Computed values

β-Si3N4(0001) with 6.0 Si-H and 6.0 NH per nm², band of the antisymmetric Si-N stretch of NH bonded to two Si (mixed with the bend of SiH bonded to three N; bend of NH bonded to two Si; 9 modes per cell), 1.5 nm² cell | r²SCAN+rVV10 (remark: not checked against measurements) | out-of-plane IR intensity per cell 4.0 km/mol
bare Cu(111) surface, ordered monolayer of the carboxylic acid C9H18O2 (R-COOH → RCOO* + ½ H2, R = octyl), 3.64 molecules per nm², 1 per cell | optB88-vdW on rev-vdW-DF2 geometries (remark: not checked against measurements) | average reaction energy per adsorbate (uncoated surface and gas as reference, negative = favourable) -1.56 eV
GaN(0001), with OH on three in four of the top Ga atoms and H2O on the rest, reaction O-H* + MoO2Cl2 → O-MoO2Cl* + HCl (first ligand exchange), 1.05 nm² cell | transition-state theory on rev-vdW-DF2//r²SCAN+rVV10 (remark: r2SCAN+rVV10 missed its lab check on barriers; a higher saddle may lie on the way; a lower path may exist; other bonds change too; the polar slab has an unscreened field) | common logarithm of the barrier-crossing frequency per free site, in s⁻¹, from the gas at 1 Torr and 100 °C -8.1 | common logarithm of the barrier-crossing frequency per free site, in s⁻¹, from the gas at 1 Torr and 200 °C -6.5 | common logarithm of the barrier-crossing frequency per free site, in s⁻¹, from the gas at 1 Torr and 300 °C -5.4 | common logarithm of the barrier-crossing frequency per free site, in s⁻¹, from the gas at 1 Torr and 400 °C -4.6 | log k (base 10, s⁻¹) referenced to the adsorbed state, T = 100 °C -6.4 | log k (base 10, s⁻¹) referenced to the adsorbed state, T = 200 °C -2.2
pair of neutral Ti and Pd atoms in vacuum, lowest electronic state found, head-on collision, by centre-of-mass energy | scalar-relativistic MP2 (remark: not checked against measurements) | turning-point distance for a collision energy of 1 eV 1.633 Å | turning-point distance for a collision energy of 3 eV 1.566 Å | turning-point distance for a collision energy of 30 eV 1.255 Å | turning-point distance for a collision energy of 100 eV 1.021 Å | turning-point distance for a collision energy of 300 eV 0.806 Å | turning-point distance for a collision energy of 1000 eV 0.595 Å
an isolated pair of neutral C and Fe atoms, lowest electronic state found, spin-unrestricted | scalar-relativistic r²SCAN | number of excess majority-spin electrons at a distance of 0.35 Å 0.00 | number of excess majority-spin electrons at a distance of 0.4 Å 0.00 | number of excess majority-spin electrons at a distance of 0.45 Å 2 | number of excess majority-spin electrons at a distance of 0.5 Å 2 | number of excess majority-spin electrons at a distance of 0.7 Å 0.00 | number of excess majority-spin electrons at a distance of 0.8 Å 0.00
diamond-cubic Ge (Fd-3m), Si on Ge's site next to interstitial H, at the measured lattice, charge +1, C3v symmetry, local vibrational mode: the highest of 4, an asymmetric Si-H-Ge stretch | r²SCAN (remark: rough, as the stretch pulls hard on its neighbours) | harmonic vibrational frequency 1964 cm^-1 | harmonic frequency calculated in the 64-atom host supercell with one k-point 1955 cm^-1 | harmonic LVM frequency ω after D-for-H substitution at the defect 1397 cm^-1
Ni₂TaAl (Fm3̄m, cubic), r2SCAN structure | r²SCAN + Boltzmann transport with a constant mean free path (remark: this method missed its lab check; the lattice has imaginary phonons at 295 K in one or more functionals) | 295 K ordinary Hall coeff. (low field, − for electrons, + for holes) 2.80 ×10⁻¹⁰ m³/C
4H-SiC with SiO₂ films on its polar faces (model 3), Si atom (bonded to 3 O at 1.66 to 1.76 Å and 2 C at 2.02 to 2.12 Å; bonded to the added C; 1.2 Å into the amorphous SiO2 from the interface at the C face (000-1) of 4H-SiC) at interstitial C (charge 0; 0.4 Å into the amorphous SiO2 from the interface at the C face (000-1) of 4H-SiC) in a stack | HSE06 ΔSCF (remark: atoms' shifts narrowly missed their lab check; one small model of the interface; a lower structure may be missing; the frozen core made Si's shifts 12% too large in test molecules; not converged with the cell's size) | Si 2p core-level shift relative to the same atom in the defect-free structure -0.14 eV
the gas-phase dissociative ionization e⁻ + SbEt → Sb⁺ + C2H5 + 2 e⁻ | ωB97M-V//ωB97X-D3(BJ) (remark: not checked against measurements; an atom's spin-orbit lowering may be too small) | thermochemical threshold E_th(0 K) 10.52 eV
the gas-phase reaction Zr(NMe2)4(NH3) → Zr(NMe2)4 + NH3 | a collision-limit estimate on r²SCAN-D4//PBE0-D3(BJ) (remark: not checked against measurements; at the collision or kT/h limit) | log10 of the upper limit to the high-pressure-limit rate constant (s⁻¹) at 200 °C 13.0
Si(100)-2×1:H, with a single H on every dimer atom, reaction aniline → NHPh* + H* (by N-H scission, opening one of the surface's Si-Si bonds), 1.18 nm² cell, gas at 10 Pa | transition-state theory on optB88-vdW//r²SCAN+rVV10 (remark: r2SCAN+rVV10 missed its lab check on sticking probabilities; the saddle covers only part of the step) | Arrhenius activation energy at 250 °C, relative to the adsorbed state 1.04 eV | log10 of the first-order rate constant for reaction of the adsorbed species, in s⁻¹, at 250 °C 1.2 | log10 of the backward rate constant (s⁻¹) at 250 °C -1.0 | log₁₀ of the forward reaction rate per surface site (s⁻¹) at 250 °C, back reaction ignored -6.8
gaseous TiHCl3, name: trichlorohydridotitanium | ωB97M-V without VV10//ωB97X-D3(BJ) (remark: not checked against measurements) | mean static electronic polarisability 11.9 Å^3
an extra Ag atom in amorphous Ta75Si25, relaxed from the largest voids, mean over sites | PBEsol on r²SCAN geometries (remark: the same calculation in r2SCAN missed its lab check; a learned potential made the glass; some hops end in hardly any well; some hops don't start from their lowest state; single hops understate the barrier to diffusion) | minimum migration energy for one hop 1.03 eV | solution energy at the transition state of the lowest-barrier hop (bulk Ag reference) 3.19 eV
gaseous TiBr3⁻, triplet, anion of: titanium tribromide | r²SCAN-D4//ωB97X-D3(BJ) (remark: the singlet is spin-contaminated, so the true gap is probably about twice this) | relative electronic energy of the singlet (triplet = 0) 0.30 eV
H₃O⁺-assisted cleavage of the Si–N bond of Si(NHSiH₃)F₂-NHSiH₃ (a Si3N4 model cluster) by HF in water, 3 further explicit waters, etchant at 1 mol/L, its parts already together, associative path | r²SCAN-D4/SMD//B3LYP-D4 (remark: this method missed its lab check; ωB97M-V's Si-N barriers are far below those from measured etch rates) | overall free-energy barrier ΔG‡ (25 °C, largest climb from the reactants or any earlier minimum) 48.5 kJ/mol | per-bond log10 TST rate (rate in s⁻¹) for 1 M preassociated etchant at T = 25 °C 4.3
O-site N in amorphous In-Ga mixed oxide ([In]:[Ga] = 1:1), at an O site originally bonded to In at 2.05 Å, In at 2.06 Å, In at 2.09 Å, Fermi level at the conduction band minimum, against ½N2 and ½O2 | DD-PBE0 (remark: a learned potential made the glass; not checked against measurements, and a related check on crystals missed; one site in one model) | E_form, charge state +1 5.42 eV | E_form, charge state -1 3.86 eV
gaseous AsCl2(NEtMe), name: dichloro(ethylmethylamino)arsine | ωB97X-D3(BJ) | energy of zero-point vibrations 3.119 eV
gas-phase dissociative ionization e⁻ + TaCl5(py) → TaCl5⁺ + pyridine + 2 e⁻, py: pyridine | ωB97M-V//ωB97X-D3(BJ) (remark: not checked against measurements) | thermochemical threshold E_th(0 K) 11.59 eV
sixth transition state in the aqueous cleavage of the Ge-O bond of Ge(OH)2F-OGe(OH)3 (a cluster model of GeO2) by HF, 3 further explicit waters, etchant at 1 mol/L, associative path; at this point: Ge-O breaks | ωB97M-V/SMD//B3LYP-D4 | Ge–O(leaving group) Wiberg bond index 0.09 | IAO atomic charge at the Ge centre 1.81 e | partial charge on the leaving oxygen from intrinsic atomic orbital analysis -0.83 e
a-Ga₂O₃:O_i, Fermi level at the conduction band minimum, against ½O2 | HSE06 (relaxed in HSE06) (remark: a learned potential made the glass; not checked against measurements, and a related check on crystals missed) | standard deviation of the formation energy over sites, charge state 0 0.26 eV | standard deviation of the formation energy over sites, charge state -1 0.34 eV | standard deviation of the formation energy over sites, charge state -2 0.40 eV
the Y adatom on Al/Y-terminated C15 Al2Y(110), ideal cut, lowest-energy termination | PBEsol (remark: the same calculation in r2SCAN missed its lab check on pure metals' adatoms; its lowest form is Y on Al's site plus Al adatom; this ideal face wouldn't be stable in equilibrium) | migration barrier parallel to [1̄10] 1.67 eV | diffusion activation energy Q = E_f + E_m along [1̄10], stoichiometric crystal at 300 °C 2.15 eV | energy barrier for migration parallel to [1̄10] from the lowest metastable minimum on the path 1.37 eV
CH₃OH adspecies on the Si termination of tetragonal WSi₂(112) | r²SCAN+rVV10//rev-vdW-DF2 (remark: the same calculation in rev-vdW-DF2 missed its lab check on binding energies) | Gibbs adsorption energy within the harmonic approximation at 200 °C and 10 Pa 0.33 eV | Gibbs adsorption energy within the harmonic approximation at 300 °C and 10 Pa 0.56 eV | Gibbs adsorption energy within the harmonic approximation at 400 °C and 10 Pa 0.80 eV
bilayer of α-In2Se3-type Ga2Se3 (fourfold side down) on α-In2Se3-type Ga2Se3 (fourfold side up) in AcBbA BaAcB stacking, sites lettered from the bottom, anions in capitals | rev-vdW-DF2 (remark: not checked against measurements; sensitive to the choice of valence shells) | interlayer separation measured between the facing planes of atoms 3.255 Å
amorphous HfO₂ with 6.7 OH/nm², reaction O-H* + HfCp2Me2 → O-Hf(C5H5)2Me* + CH4 (HfCp2Me2 = bis(cyclopentadienyl)dimethylhafnium) at a full inhibitor layer of acetylacetone (enol) (bound by Hacac + OH* → C5H7O2* + H2O; 3.3 per nm²), less one molecule per cell,, 1.19 nm² cell, gas at 10 Pa | transition-state theory on optB88-vdW//r²SCAN+rVV10 (remark: not checked against measurements; a higher saddle may lie on the way; a spectator ligand has slipped on or left its metal; an unconfirmed saddle; one patch of a glass that a learned potential made; with estimated vibrations) | log10 of the first-order rate constant for reaction of the adsorbed species, in s⁻¹, at 250 °C -12.2